Calculated properties

Within HISS, delafossite CuInO2 in R-3m (+1.5% shear strain between [1-100] and [11-20]) is found to have a calculated band gap of 2.67 eV.